Crystal & Symmetry & System & Functional & Remark & Result \\
\hline
MoP & P-6m2 & substrate-free layer, 0.48 nm thick, parallel to the (0001) plane, 3 atomic layers, symmetric P termination & RPBE on rescaled r2SCAN geometries & this method missed its lab check on elements' work functions & workfunction ϕ 5.39 eV \\
CH(ads) on tetragonal WSi2(112), Si termination & - & lateral cell area: 1.24 nm² & rev-vdW-DF2 & - & work function of the adsorbate-covered surface at 0.8 per nm² 4.48 eV; q_Bader per adsorbate (average, 0.8 nm⁻²) -1.68 e; work function of the adsorbate-covered surface at 3.2 per nm² 4.17 eV; q_Bader per adsorbate (average, 3.2 nm⁻²) -1.70 e; work function of the adsorbate-covered surface at 9.6 per nm² 3.33 eV; q_Bader per adsorbate (average, 9.6 nm⁻²) -1.80 e \\
H-adsorbed Cu(100) (θ = 11.8 H/nm², initially adsorbate-free surface) & - & A = 1.01 nm² per surface cell & RPBE//r2SCAN+rVV10 & r2SCAN+rVV10 missed its lab check on level shifts & electronic work function 4.54 eV; work-function difference, modified minus unmodified surface 0.19 eV \\
Ir & Fm-3m & substrate-free layer, 1.78 nm thick, parallel to the (111) plane, 8 atomic layers thick, top surface covered by an ordered hydrogen overlayer at 7.8 atoms nm⁻² & RPBE on rescaled r2SCAN geometries & this method missed its lab check on elements' work functions & work function Φ averaged over both faces 5.35 eV \\
layer of adsorbed AlF on the Al-terminated γ-TiAl(110) slab & - & lateral cell area: 1.37 nm² & rev-vdW-DF2 & at best metastable in rev-vdW-DF2 & work function of the adsorbate-covered surface at 11.7 per nm² 5.35 eV \\
N adlayer on the mixed Co/Si-terminated CoSi2(110) surface & - & lateral cell area: 1.21 nm² & rev-vdW-DF2 & lies above a mixture of thinner and denser layers in rev-vdW-DF2 & work function of the adsorbate-covered surface at 2.5 per nm² 5.13 eV; q_Bader per adsorbate (average, 2.5 nm⁻²) -1.94 e \\
Ru & P6_3/mmc & substrate-free layer, 3.05 nm thick, parallel to the (10-10) plane, atomic layers: 26, termination: Ru (both surfaces), as-cut outer layer spacing: 0.78 Å & r2SCAN & this method missed its lab check on elements' work functions; magnetic here, unlike the bulk, perhaps spuriously & workfunction ϕ 4.77 eV \\
Al3Sc & Pm-3m & free-standing 0.61 nm thick (100) film, 3 atomic layers, both faces Al-terminated & PBEsol on rescaled r2SCAN geometries & this method missed its lab check on elements' work functions & workfunction ϕ 4.51 eV \\
Cl-adsorbed Ag(111) (θ = 10.4 Cl/nm², initially adsorbate-free surface) & - & A = 0.86 nm² per surface cell & r2SCAN+rVV10 & a rebuilt layer, which a real surface needn't reach; this method missed its lab check on level shifts & electronic work function 5.69 eV; work-function difference, modified minus unmodified surface 1.19 eV \\
initially bare Ni(100), after adsorbing 25.0 H per nm² & - & 0.96 nm² cell & r2SCAN+rVV10 & a rebuilt layer, which a real surface needn't reach; its electronic state is in doubt; this method missed its lab check on level shifts & electronic work function 5.17 eV; work-function difference, modified minus unmodified surface 0.12 eV \\
initially clean NiSi(010) (Pnma setting, b the shortest axis) after adsorption of 14.2 F/nm² & - & A = 1.13 nm² per surface cell & RPBE//r2SCAN+rVV10 & a rebuilt layer, which a real surface needn't reach; the starting surface has a lower form & electronic work function 6.05 eV; work-function difference, modified minus unmodified surface 1.50 eV \\
an adlayer of CH2CHCH2 on Si-terminated NiSi2(111) & - & 1.15 nm² cell & rev-vdW-DF2 & the surface itself rearranges & work function of the adsorbate-covered surface at 5.2 per nm² 3.99 eV; q_Bader per adsorbate (average, 5.2 nm⁻²) -0.98 e \\
initially bare Mo(110), after adsorbing 3.6 S per nm² & - & 0.84 nm² cell & RPBE//r2SCAN+rVV10 & r2SCAN+rVV10 missed its lab check on level shifts & electronic work function 4.70 eV; work-function difference, modified minus unmodified surface 0.32 eV \\
an adlayer of CH on Si/Ti-terminated C54-TiSi2(131) (axes a < b < c) & - & 1.11 nm² cell & rev-vdW-DF2 & - & work function of the adsorbate-covered surface at 7.2 per nm² 3.88 eV; q_Bader per adsorbate (average, 7.2 nm⁻²) -1.68 e; work function of the adsorbate-covered surface at 9.0 per nm² 3.97 eV; q_Bader per adsorbate (average, 9.0 nm⁻²) -1.69 e \\
adlayer of Cp on Si-terminated IrSi(011) (axes b < a < c) & - & lateral cell area: 1.57 nm² & rev-vdW-DF2 & at best metastable in rev-vdW-DF2; a forced packing, past saturation & work function of the adsorbate-covered surface at 5.7 per nm² 4.21 eV; q_Bader per adsorbate (average, 5.7 nm⁻²) -0.59 e \\
Rh & Fm-3m & free-standing [110] NW (diameter 0.44 nm), 3 atoms/cell & r2SCAN & this method missed its lab check on elements' work functions; the relaxation wasn't fully converged; magnetic here, unlike the bulk, perhaps spuriously & workfunction ϕ 4.28 eV \\
an adlayer of SiCl on Si-terminated PtSi(011) (axes b < a < c) & - & 1.58 nm² cell & rev-vdW-DF2 & the surface itself rearranges & work function of the adsorbate-covered surface at 7.6 per nm² 5.53 eV; q_Bader per adsorbate (average, 7.6 nm⁻²) 0.24 e \\
pseudomorphic Rh overlayer on Ir(111) & - & 3 ML & r2SCAN+rVV10 & - & electronic work function (EWF) 5.20 eV; nearest-neighbour distance between first-layer atoms and substrate Ir atoms 2.70 Å; atoms-in-molecules (AIM) charge per atom of the first layer 0.04 e; magnitude of the topmost atomic layer's Hirshfeld magnetic moment per atom (spin only) 0.35 μ_B; first moment of the top layer's d-projected DOS relative to EF -1.87 eV \\
NiAl(110) surface carrying 8.7 adsorbed hydrogen atoms per nm², with no adsorbates beforehand & - & A = 0.92 nm² per surface cell & RPBE//r2SCAN+rVV10 & r2SCAN+rVV10 missed its lab check on level shifts & electronic work function 4.14 eV; work-function difference, modified minus unmodified surface -0.48 eV \\
layer of NO adsorbed on the (001) face of beta-Mo2N terminated by both molybdenum and nitrogen & - & lateral cell area: 1.08 nm² & rev-vdW-DF2 & - & work function of the adsorbate-covered surface at 5.6 per nm² 5.45 eV; q_Bader per adsorbate (average, 5.6 nm⁻²) -1.33 e; work function of the adsorbate-covered surface at 10.2 per nm² 6.29 eV; q_Bader per adsorbate (average, 10.2 nm⁻²) -0.62 e; work function of the adsorbate-covered surface at 11.1 per nm² 6.47 eV; q_Bader per adsorbate (average, 11.1 nm⁻²) -0.40 e \\
Au & Fm-3m & free-standing [111] NW (diameter 1.31 nm), 55 atoms/cell & PBEsol on rescaled r2SCAN geometries & this method missed its lab check on elements' work functions & workfunction ϕ 5.19 eV \\
NbSi2 & P6_222 & substrate-free layer, 0.66 nm thick, parallel to the (0001) plane, 3-layer slab & PBEsol on rescaled r2SCAN geometries & this method missed its lab check on elements' work functions & workfunction ϕ 4.07 eV \\
RuAl & Pm-3m & substrate-free layer, 0.43 nm thick, parallel to the (111) plane, 5 atomic layers, symmetric Al termination & r2SCAN & this method missed its lab check on elements' work functions; magnetic here, unlike the bulk, perhaps spuriously & workfunction ϕ 4.61 eV \\
Pd2Si & P-62m & substrate-free layer, 0.56 nm thick, parallel to the (10-10) plane, 7 atomic layers thick, Pd surface and Si subsurface layers on each side, 0.34 Å apart before relaxation & PBEsol on rescaled r2SCAN geometries & this method missed its lab check on elements' work functions & workfunction ϕ 4.80 eV \\